Within HISS, the (101) Mn3B2 surface (space group P4/mbm) (d_slab = 7.7 Å) is found to have an average DOS within approximately ±0.2 eV of the Fermi level of 0.277 states/eV per atom, a near-E_F spin polarization of -4.48 % and a highest spin magnetic moment among all atomic sites of 3.856 Bohr magnetons.
Within PBEsol, the (100) melilite-type Ba2CuGe2O7 surface (d_slab = 4.2 Å) is found to have a highest spin magnetic moment among all atomic sites of 0.521 Bohr magnetons.
Within OFR2, a neutral V vacancy in V4PS8 (space group F-43m) (26-atom cell) is found to have an average DOS within approximately ±0.4 eV of the Fermi level of 0.407 states/eV per atom, a near-E_F spin polarization of -28.83 %, a total spin magnetic moment of the cell of 5.903 Bohr magnetons and a highest spin magnetic moment among all atomic sites of 1.043 Bohr magnetons.
Within HSE06, the (100) ScNi2P2 surface (space group I4/mmm) (d_slab = 7.4 Å) is found to have an electron work function of 4.2 eV.
Within r2SCAN+D3(BJ)-ATM, phosphorus-site antimony (Sb_P) (next to 4 In) in ordered In0.5Ga0.5P0.5As0.5 (space group P-4m2) (substituted fraction x = 1/8) is found to have a substitution energy E_sub of 0.8 eV.
Gallium-site lead (Pb_Ga) (site 3 of 5) in Ga5AlP4As2 (space group Pm) (10% Pb doping) was studied in r2SCAN, where its lattice parameter a equals 6.813 Å, its unit-cell edge length b equals 3.967 Å, its unit cell dimension c equals 9.699 Å, its average nearest-neighbor distance at the 4-coordinate dopant site equals 2.675 Å and its relative variation of the volume per atom equals 3.572 %.
Within rMS-RPBEl, the (001) Mg2GaAl2 surface (space group P2/m) (d_slab = 13.8 Å) is found to have an electron work function of 4.0 eV.
Within r2SCAN+SOC, IrGeP (space group Pmn21) is found to have a theoretical HOMO-LUMO energy gap ΔE_HL of 0.144 eV.
Within r2SCAN+rVV10, the neutral nickel vacancy (V_Ni) (site 2 of 3) in Y2Ni4AuAs3 (space group P-4m2) (calculated in a cell of 30 atoms) is found to have an average DOS within approximately ±0.4 eV of the Fermi level of 0.568 states/eV per atom.
Within HSE06, ordered PdNiSn0.25Ge0.75 (space group Fmm2) is found to have an average DOS within approximately ±0.4 eV of the Fermi level of 0.173 states/eV per atom and an enthalpy of mixing ΔH_mix from the P21/m end members PdNiSn and PdNiGe of 20.48 meV/atom.
TiAlNb2C4 (space group C2/m) was studied in r2SCAN+SOC, where its formation energy equals -0.5 eV/atom.
Within r2SCAN+D3(BJ), the neutral antimony vacancy (V_Sb) in LaPtSbO6 (space group P312) (calculated in a cell of 54 atoms) is found to have a total spin magnetic moment of the cell of 5 Bohr magnetons and a highest spin magnetic moment among all atomic sites of 0.462 Bohr magnetons.
VCrMoMn3 (space group I4/mmm) was studied in SevenNet-l3i5 (machine-learned potential), where its bulk modulus B equals 238 GPa.
Within r2SCAN+rVV10, barium-site strontium (Sr_Ba) (6-fold site) in Ba3MoO6 (space group C2/m) (substituted fraction x = 1/12) is found to have a theoretical maximum bandgap in the neighbourhood of the Fermi energy of 2.390 eV and a theoretical HOMO-LUMO energy gap ΔE_HL of 2.390 eV.
Within mBEEF, HfCu4Al (space group F-43m) is found to have an average DOS within approximately ±0.4 eV of the Fermi level of 0.422 states/eV per atom.
Nb2VS6 (space group P-31m) was studied in HISS, where its net magnetization equals 0.3 μ_B/atom.
Within r2SCAN, CrMo2Co5 (space group Cmmm) (remark: doubtful) is found to have an atomic volume of 12 Å³/atom.
The neutral titanium vacancy (V_Ti) (site 3 of 3) in W3Ti5Si8 (space group Pmm2) (32-atom supercell, elemental reference states) was studied in BEEF-vdW (remark: doubtful: it includes the strain energy of another functional's geometry), where its formation energy equals 2.6 eV.
The neutral aluminum vacancy (V_Al) in Ga5AlN6 (space group Pmm2) (calculated in a cell of 48 atoms) was studied in OFR2, where its total spin magnetic moment of the cell equals 3 Bohr magnetons and its highest spin magnetic moment among all atomic sites equals 0.482 Bohr magnetons.
the (100) LaGaAl3 surface (space group I4mm) (d_slab = 8.5 Å) was studied in BEEF-vdW (remark: doubtful: it includes the strain energy of another functional's geometry), where its γ_surf equals 1.0 J/m2.
Within r2SCAN+SOC, PdAu (space group C2/m) (remark: doubtful: the average over energy may be far from the value at the Fermi level itself, and can even change the other way) is found to have an average DOS within approximately ±0.4 eV of the Fermi level of 0.828 states/eV per atom.
Within r2SCAN, V5Te4 (space group I4/m) (remark: doubtful) is found to have an average DOS within approximately ±0.4 eV of the Fermi level of 0.294 states/eV per atom, a near-E_F spin polarization of 36.04 % and a highest spin magnetic moment among all atomic sites of 2.416 Bohr magnetons.
The (001) surface of V4AgTe8 (space group F-43m) (10.9 Å film) was studied in HSE06, where its theoretical band-gap energy equals 0.0 eV.
Within PET-MAD-S 1.6 (machine-learned potential), neutral antisite strontium on the magnesium sublattice (Sr_Mg) (8-fold site) in Sr4Mg3Al (space group P4/mmm) (32-atom supercell, elemental reference states) is found to have a formation energy of 0.7 eV.
The (100) surface of Ca6ZnGa (space group I4/mmm) (10.5 Å film) was studied in r2SCAN, where its nearest-neighbor distance averaged over all atoms equals 3.253 Å, its vertical distance between the film's topmost and bottommost nuclei equals 8.081 Å and its shortest interatomic distance equals 3.065 Å.
Within r2SCAN+rVV10, nickel-site manganese (Mn_Ni) in NiAs-type nickel polonide (substituted fraction x = 1/16) is found to have an average DOS within approximately ±0.4 eV of the Fermi level of 0.607 states/eV per atom, a near-E_F spin polarization of -1.08 %, a total spin magnetic moment of the cell of 4.05 Bohr magnetons and a highest spin magnetic moment among all atomic sites of 4.071 Bohr magnetons.
Within MACE-MPA-0 (machine-learned potential), Zr2Ta3Si4 (space group P21/c) is found to have a G_Hill of 112.6 GPa, a Hill-averaged Young's modulus of 282.7 GPa, a highest Gamma-point phonon wavenumber of the calculated cell of 445.8 cm-1, a polycrystalline Poisson's ratio ν (Hill average) of 0.256, a longitudinal sound speed in the polycrystalline material of 6.109 km/s and a polycrystalline transverse sound velocity of 3.500 km/s.
Aluminum-site gallium (Ga_Al) (next to 11 Al and 1 Ge) in Al8Ge (space group I4/mmm) (substituted fraction x = 1/24) was studied in HSE06 (remark: doubtful: it includes the strain energy of another functional's geometry), where its substitution energy E_sub equals 0.2 eV.
Pb4CdS5 (space group I4) was studied in r2SCAN, where its theoretical maximum bandgap in the neighbourhood of the Fermi energy equals 1.275 eV and its theoretical HOMO-LUMO energy gap ΔE_HL equals 1.275 eV.
The neutral zirconium self-interstitial (Zr_i) in Zr2Cu2Ga3 (space group P21/m) (calculated in a cell of 28 atoms) was studied in r2SCAN, where its maximum change in position of a host atom equals 1.703 Å.
Within PBEsol, copper-site gold (Au_Cu) (site 1 of 3) in Mg2YCu9 (space group R-3m) (11.1% Au doping) is found to have an average DOS within approximately ±0.4 eV of the Fermi level of 0.439 states/eV per atom.
Within r2SCAN, Zr2TaC2 (space group C2/c) is found to have a lattice parameter a of 5.591 Å, a unit-cell edge length b of 9.949 Å and a unit cell dimension c of 5.581 Å.